[PBEsol on HSE06 bands + spin-orbit coupling] LiTaRuPb [F-43m]: spherically averaged electron mobility μn (300 K) = 59.95 cm²/(V s), one-third of the trace of the hole mobility tensor at room temperature = 118.6 cm²/(V s)
[PBEsol on HSE06 bands + spin-orbit coupling] MgZn2S2Se [I-4m2]: spherically averaged electron mobility μn (300 K) = 377.2 cm²/(V s), μn (⊥ c, T = 300 K) = 373.7 cm²/(V s), electron mobility along the c axis at room temperature = 384.3 cm²/(V s), one-third of the trace of the hole mobility tensor at room temperature = 33.98 cm²/(V s), mobility of holes parallel to the basal plane at room temperature = 40.77 cm²/(V s), μh along c at room temperature = 20.40 cm²/(V s)
[PBEsol on HSE06 bands + spin-orbit coupling] ScInAl2N4 [P-4m2], +1.6% biaxial strain in the (001) plane: spherically averaged electron mobility μn (300 K) = 819.2 cm²/(V s), 300 K electron mobility averaged within the strain plane = 809.6 cm²/(V s), electron mobility perpendicular to the strained plane at room temperature = 838.4 cm²/(V s), one-third of the trace of the hole mobility tensor at room temperature = 35.05 cm²/(V s), average hole drift mobility in the plane of strain at room temperature = 39.90 cm²/(V s), hole mobility perpendicular to the strained plane at room temperature = 25.37 cm²/(V s)
[PBEsol on HSE06 bands + spin-orbit coupling] wurtzite cadmium monosulfide, under uniaxial strain of +1.5% in the [1-100] direction: spherically averaged electron mobility μn (300 K) = 382.9 cm²/(V s), electron mobility along the stress direction at room temperature = 396.4 cm²/(V s), average electron mobility perpendicular to the stress at room temperature = 376.2 cm²/(V s), one-third of the trace of the hole mobility tensor at room temperature = 28.70 cm²/(V s), μh along the stress axis at room temperature = 20.27 cm²/(V s), μp (⊥ stress, avg., 300 K) = 32.91 cm²/(V s); vs experimental value: unstrained CdS (P63mc): electron mobility = 0.034 m²/(V s) (300 K, pure); unstrained CdS (wurtzite, P63mc): hole mobility = 50 cm²/(V s) (300 K)
[PBEsol on HSE06 bands + spin-orbit coupling] ordered Mg0.5Zn0.5Se [P3m1], under uniaxial strain of -1% in the [0001] direction: spherically averaged electron mobility μn (300 K) = 424.4 cm²/(V s), electron mobility along the stress direction at room temperature = 379.0 cm²/(V s), average electron mobility perpendicular to the stress at room temperature = 447.1 cm²/(V s), one-third of the trace of the hole mobility tensor at room temperature = 28.46 cm²/(V s), μh along the stress axis at room temperature = 27.06 cm²/(V s), μp (⊥ stress, avg., 300 K) = 29.15 cm²/(V s)
[PBEsol on HSE06 bands + spin-orbit coupling] YScAl2N4 [C2/m] (remark: doubtful): spherically averaged electron mobility μn (300 K) = 342.8 cm²/(V s), 300 K electron mobility averaged within the strain plane = 364.2 cm²/(V s), electron mobility perpendicular to the strained plane at room temperature = 299.9 cm²/(V s), one-third of the trace of the hole mobility tensor at room temperature = 232.2 cm²/(V s), average hole drift mobility in the plane of strain at room temperature = 265.6 cm²/(V s), hole mobility perpendicular to the strained plane at room temperature = 165.4 cm²/(V s)
[PBEsol on HSE06 bands + spin-orbit coupling] Te2Se [R3m]: spherically averaged electron mobility μn (300 K) = 695.4 cm²/(V s), μn (⊥ c, T = 300 K) = 815.8 cm²/(V s), electron mobility along the c axis at room temperature = 454.7 cm²/(V s), 300 K electron mobility averaged within the strain plane = 815.8 cm²/(V s), electron mobility perpendicular to the strained plane at room temperature = 454.7 cm²/(V s), one-third of the trace of the hole mobility tensor at room temperature = 76.07 cm²/(V s)
[PBEsol on HSE06 bands + spin-orbit coupling] ScIn2N3 [P-3m1], (0001) plane strained biaxially by -2.25%: spherically averaged electron mobility μn (300 K) = 1288 cm²/(V s), 300 K electron mobility averaged within the strain plane = 1238 cm²/(V s), electron mobility perpendicular to the strained plane at room temperature = 1388 cm²/(V s), one-third of the trace of the hole mobility tensor at room temperature = 155.2 cm²/(V s), average hole drift mobility in the plane of strain at room temperature = 205.5 cm²/(V s), hole mobility perpendicular to the strained plane at room temperature = 54.78 cm²/(V s)
[PBEsol on HSE06 bands + spin-orbit coupling] ZrRhSb [F-43m]: spherically averaged electron mobility μn (300 K) = 31.03 cm²/(V s), 300 K electron mobility averaged within the strain plane = 31.03 cm²/(V s), electron mobility perpendicular to the strained plane at room temperature = 31.03 cm²/(V s), one-third of the trace of the hole mobility tensor at room temperature = 150.9 cm²/(V s), average hole drift mobility in the plane of strain at room temperature = 150.9 cm²/(V s), hole mobility perpendicular to the strained plane at room temperature = 150.9 cm²/(V s)
[PBEsol on HSE06 bands + spin-orbit coupling] BaMg2Sb2 [P-3m1]: spherically averaged electron mobility μn (300 K) = 95.84 cm²/(V s), μn (⊥ c, T = 300 K) = 126.2 cm²/(V s), electron mobility along the c axis at room temperature = 35.09 cm²/(V s), one-third of the trace of the hole mobility tensor at room temperature = 147.2 cm²/(V s), mobility of holes parallel to the basal plane at room temperature = 167.2 cm²/(V s), μh along c at room temperature = 107.0 cm²/(V s)
[PBEsol on HSE06 bands + spin-orbit coupling] InAlPAs [Pmm2]: spherically averaged electron mobility μn (300 K) = 409.2 cm²/(V s), 300 K electron mobility averaged within the strain plane = 441.1 cm²/(V s), electron mobility perpendicular to the strained plane at room temperature = 345.6 cm²/(V s), one-third of the trace of the hole mobility tensor at room temperature = 287.4 cm²/(V s), average hole drift mobility in the plane of strain at room temperature = 399.9 cm²/(V s), hole mobility perpendicular to the strained plane at room temperature = 62.38 cm²/(V s)
[PBEsol on HSE06 bands + spin-orbit coupling] ordered ZnSe0.5Te0.5 [P-4m2], under uniaxial strain of +1.5% in the [001] direction (remark: doubtful): spherically averaged electron mobility μn (300 K) = 796.8 cm²/(V s), electron mobility along the stress direction at room temperature = 840.3 cm²/(V s), average electron mobility perpendicular to the stress at room temperature = 775.0 cm²/(V s), one-third of the trace of the hole mobility tensor at room temperature = 158.1 cm²/(V s), μh along the stress axis at room temperature = 102.4 cm²/(V s), μp (⊥ stress, avg., 300 K) = 185.9 cm²/(V s)